Calculated properties

## hydroxylated α-cristobalite SiO2(101) with 4.9 single silanols per nm², reaction O-WF5* + AlMe3 → O-WMeF4* + AlMe2F (ligand swap with a co-reactant; following O-H* + WF6 → O-WF5* + HF; the grafted W is bonded to one O of the surface), lateral cell area of 1.63 nm²
transition-state theory on rev-vdW-DF2//r²SCAN+rVV10 results
remark: not checked against measurements; a higher saddle may lie on the way; a lower path may exist
log10 of the rate of crossing the barrier in s⁻¹ (from the gas at 1 Torr, per free site, 100 °C): -1.4
log10 of the rate of crossing the barrier in s⁻¹ (from the gas at 1 Torr, per free site, 200 °C): -1.4
log10 of the rate of crossing the barrier in s⁻¹ (from the gas at 1 Torr, per free site, 300 °C): -1.4
log10 of the rate of crossing the barrier in s⁻¹ (from the gas at 1 Torr, per free site, 400 °C): -1.4
log10 of the rate constant of crossing the barrier in s⁻¹ (from the adsorbed state, 100 °C): 0.8
log10 of the rate constant of crossing the barrier in s⁻¹ (from the adsorbed state, 200 °C): 3.1

## hydroxylated rutile SnO2(110) with 4.7 terminal OH and 4.7 bridging OH per nm², reaction O-InEt2* + H2O → O-InEt(OH)* + C2H6 (co-reactant's ligand exchange; following O-H* + InEt3 → O-InEt2* + C2H6; the grafted In is bonded to one O and one OH of the surface), lateral cell area of 1.29 nm²
transition-state theory on HSE06-D3(BJ)//r²SCAN+rVV10 results
remark: r2SCAN+rVV10 missed its lab check on barriers; a higher saddle may lie on the way; sensitive to the slab's thickness
log10 of the rate of crossing the barrier in s⁻¹ (from the gas at 1 Torr, per free site, 100 °C): -1.4
log10 of the rate of crossing the barrier in s⁻¹ (from the gas at 1 Torr, per free site, 200 °C): -0.7
log10 of the rate of crossing the barrier in s⁻¹ (from the gas at 1 Torr, per free site, 300 °C): -0.2
log10 of the rate of crossing the barrier in s⁻¹ (from the gas at 1 Torr, per free site, 400 °C): 0.2
log10 of the rate constant of crossing the barrier in s⁻¹ (from the adsorbed state, 100 °C): 0.3
log10 of the rate constant of crossing the barrier in s⁻¹ (from the adsorbed state, 200 °C): 3.0

## H/Ge(110) at a coverage of one H on every top-layer Ge atom, etch step (*Ge)(*GeH)2Ge(OH) + HF(g) → (*Ge)(*GeH)GeF(OH) + *GeH2 (HF breaking the Ge-Ge chain bond), 1.36 nm² slab model
transition-state theory on HSE06-D3(BJ)//r²SCAN+rVV10 results
remark: r2SCAN+rVV10 missed its lab check on barriers
log10 of the rate of crossing the barrier in s⁻¹ (from the gas at 1 Torr, per free site, 25 °C): -26.7
log10 of the rate of crossing the barrier in s⁻¹ (from the gas at 1 Torr, per free site, 250 °C): -14.1
log10 of the rate of crossing the barrier in s⁻¹ (from the gas at 1 Torr, per free site, 600 °C): -7.3
log10 of the rate constant of crossing the barrier in s⁻¹ (from the adsorbed state, 25 °C): -25.2
log10 of the rate constant of crossing the barrier in s⁻¹ (from the adsorbed state, 250 °C): -9.2
log10 of the rate constant of crossing the barrier in s⁻¹ (from the adsorbed state, 600 °C): -0.6

## adsorbate-free GaAs(110), reaction Zn(CH3)2(g) → ZnCH3* + CH3* (dissociative adsorption; ZnCH3 goes to the As atom and CH3 to the Ga atom) at two top atoms that face each other across a trough (bare Ga and bare As), lateral cell area of 1.35 nm²
transition-state theory on ωB97M-V//r²SCAN+rVV10 results
remark: r2SCAN+rVV10 missed its lab check on barriers
log10 of the rate of crossing the barrier in s⁻¹ (from the gas at 1 Torr, per free site, 700 °C): 4.5
log10 of the rate constant of crossing the barrier in s⁻¹ (from the adsorbed state, 400 °C): 11.8
log10 of the rate constant of crossing the barrier in s⁻¹ (from the adsorbed state, 550 °C): 11.9
log10 of the rate constant of crossing the barrier in s⁻¹ (from the adsorbed state, 700 °C): 12.0

## otherwise clean InN(10-10), reaction Ga(CH3)3(g) + NH2* → NH(Ga(CH3)2)* + CH4(g) (exchange with a surface group; the two bonds swap partners) at a surface In atom, a neighbouring N bears H, 1.61 nm² cell
transition-state theory on HSE06-D3(BJ)//r²SCAN+rVV10 results
remark: not checked against measurements; a barrierless path may exist; a higher saddle may lie on the way; a lower path may exist; the surface rearranged as it relaxed
log10 of the rate of crossing the barrier in s⁻¹ (from the gas at 1 Torr, per free site, 550 °C): -0.8
log10 of the rate of crossing the barrier in s⁻¹ (from the gas at 1 Torr, per free site, 700 °C): -0.6
log10 of the rate constant of crossing the barrier in s⁻¹ (from the adsorbed state, 400 °C): -2.9
log10 of the rate constant of crossing the barrier in s⁻¹ (from the adsorbed state, 550 °C): 0.2
log10 of the rate constant of crossing the barrier in s⁻¹ (from the adsorbed state, 700 °C): 2.4

## β-Si3N4(0001) with 6.0 × 10¹⁴ F/cm² and 6.0 × 10¹⁴ NH/cm², etch step (*N)2(*NH)SiF + FNO(g) → (*N)2SiF2 + *NH(NO) (FNO breaking the Si-N back bond (to *NH)), 1.50 nm² slab model
transition-state theory on HSE06-D3(BJ)//r²SCAN+rVV10 results
remark: r2SCAN+rVV10 missed its lab check on barriers; a lower path may exist; this method's largest rise lies between other states
log10 of the rate of crossing the barrier in s⁻¹ (from the gas at 1 Torr, per free site, 25 °C): -17.4
log10 of the rate of crossing the barrier in s⁻¹ (from the gas at 1 Torr, per free site, 250 °C): -9.9
log10 of the rate of crossing the barrier in s⁻¹ (from the gas at 1 Torr, per free site, 600 °C): -5.7
log10 of the rate constant of crossing the barrier in s⁻¹ (from the adsorbed state, 25 °C): -10.6
log10 of the rate constant of crossing the barrier in s⁻¹ (from the adsorbed state, 250 °C): -1.7
log10 of the rate constant of crossing the barrier in s⁻¹ (from the adsorbed state, 600 °C): 3.0

## (001)-oriented Si with an otherwise H-saturated 2×1 surface reconstruction, reaction GeH3SiH3(g) → GeH2SiH3* + H* (dissociative adsorption) at the two atoms of one dimer (bare Si and bare Si), lateral cell size 2.36 nm²
transition-state theory on HSE06-D3(BJ)//r²SCAN+rVV10 results
remark: r2SCAN+rVV10 missed its lab check on barriers
log10 of the rate of crossing the barrier in s⁻¹ (from the gas at 1 Torr, per free site, 400 °C): 4.4
log10 of the rate of crossing the barrier in s⁻¹ (from the gas at 1 Torr, per free site, 600 °C): 3.8
log10 of the rate of crossing the barrier in s⁻¹ (from the gas at 1 Torr, per free site, 800 °C): 3.4
log10 of the rate of crossing the barrier in s⁻¹ (from the gas at 1 Torr, per free site, 1000 °C): 3.2
log10 of the rate constant of crossing the barrier in s⁻¹ (from the adsorbed state, 400 °C): 10.9
log10 of the rate constant of crossing the barrier in s⁻¹ (from the adsorbed state, 600 °C): 11.2

## hydroxylated α-phase Al2O3(0001) at 15.3 bridging OH per nm², reaction O-H* + Ge2H6 → O-GeH3* + GeH4 (first ligand exchange; GeH3 = germyl), lateral cell size 1.37 nm²
transition-state theory on r²SCAN+rVV10 results
remark: this method missed its lab check on barriers
log10 of the rate of crossing the barrier in s⁻¹ (from the gas at 1 Torr, per free site, 100 °C): -17.2
log10 of the rate of crossing the barrier in s⁻¹ (from the gas at 1 Torr, per free site, 200 °C): -13.3
log10 of the rate of crossing the barrier in s⁻¹ (from the gas at 1 Torr, per free site, 300 °C): -10.7
log10 of the rate of crossing the barrier in s⁻¹ (from the gas at 1 Torr, per free site, 400 °C): -8.9
log10 of the rate constant of crossing the barrier in s⁻¹ (from the adsorbed state, 100 °C): -10.9
log10 of the rate constant of crossing the barrier in s⁻¹ (from the adsorbed state, 200 °C): -6.1

## H2S-covered zinc-blende ZnS(110) (one H2S per top Zn), a third of them dissociated into SH and H, etch step *Zn + *SH + HCl(g) → *Zn-Cl + H2S(g) (HCl turning SH into H2S), A = 1.22 nm² per surface cell
transition-state theory on rev-vdW-DF2//r²SCAN+rVV10 results
remark: not checked against measurements; the reference surface relaxed to a lower form
log10 of the rate of crossing the barrier in s⁻¹ (from the gas at 1 Torr, per free site, 25 °C): 0.4
log10 of the rate of crossing the barrier in s⁻¹ (from the gas at 1 Torr, per free site, 250 °C): 1.1
log10 of the rate of crossing the barrier in s⁻¹ (from the gas at 1 Torr, per free site, 600 °C): 1.6
log10 of the rate constant of crossing the barrier in s⁻¹ (from the adsorbed state, 25 °C): 4.8
log10 of the rate constant of crossing the barrier in s⁻¹ (from the adsorbed state, 250 °C): 7.8
log10 of the rate constant of crossing the barrier in s⁻¹ (from the adsorbed state, 600 °C): 9.3

## hydroxylated β-Ga2O3(010), with 5.8 terminal OH and 5.8 bridging OH per nm², reaction O-GaEt2* + N2O → O-GaEt(OEt)* + N2 (oxidant's insertion; following O-H* + GaEt3 → O-GaEt2* + C2H6; the grafted Ga is bonded to one O and one OH of the surface), 1.37 nm² cell
transition-state theory on RPBE//r²SCAN+rVV10 results
remark: not checked against measurements
log10 of the rate of crossing the barrier in s⁻¹ (from the gas at 1 Torr, per free site, 100 °C): -25.8
log10 of the rate of crossing the barrier in s⁻¹ (from the gas at 1 Torr, per free site, 200 °C): -19.6
log10 of the rate of crossing the barrier in s⁻¹ (from the gas at 1 Torr, per free site, 300 °C): -15.6
log10 of the rate of crossing the barrier in s⁻¹ (from the gas at 1 Torr, per free site, 400 °C): -12.8

## Si0.5Ge0.5(100)(2×1) with two H per dimer (one on each atom), etch step H2O2(g) → H2O (near the surface, with no covalent bond to it) + O (on a further Ge and its neighbour Ge), with the surface's Ge-Ge and Ge-Ge parted (the first reaction of H2O2 near the Ge-Ge back bond of (*Ge)(*Si)(*SiH)GeH), near the site: one Ge that starts bonded to Si at 2.38, Ge at 2.44, Ge at 2.44 and Ge at 2.46 Å, 1.22 nm² cell
transition-state theory on rev-vdW-DF2//r²SCAN+rVV10 results
remark: r2SCAN+rVV10 missed its lab check on barriers; another bond may react more easily; one random arrangement of the alloy
log10 of the rate of crossing the barrier in s⁻¹ (from the gas at 1 Torr, per free site, 25 °C): -1.1
log10 of the rate of crossing the barrier in s⁻¹ (from the gas at 1 Torr, per free site, 250 °C): 0.7
log10 of the rate of crossing the barrier in s⁻¹ (from the gas at 1 Torr, per free site, 600 °C): 1.9
log10 of the rate constant of crossing the barrier in s⁻¹ (from the adsorbed state, 25 °C): 4.1
log10 of the rate constant of crossing the barrier in s⁻¹ (from the adsorbed state, 250 °C): 7.5
log10 of the rate constant of crossing the barrier in s⁻¹ (from the adsorbed state, 600 °C): 9.3

## (100) HfF4, ligand transfer F* + TiCl4 → Cl* + TiFCl3, which hands Cl to a top Hf atom (originally bonded to 6 F; already with 2 Cl in place of as many F), A = 1.52 nm² per surface cell
transition-state theory on RPBE//r²SCAN+rVV10 results
remark: r2SCAN+rVV10 missed its lab check on barriers; a higher saddle may lie on the way; other bonds change too; the barrier may be largely the molecule's release from another site; the saddle may be that of another motion
log10 of the rate of crossing the barrier in s⁻¹ (from the gas at 1 Torr, per free site, 150 °C): -18.1
log10 of the rate of crossing the barrier in s⁻¹ (from the gas at 1 Torr, per free site, 250 °C): -14.7
log10 of the rate of crossing the barrier in s⁻¹ (from the gas at 1 Torr, per free site, 350 °C): -12.3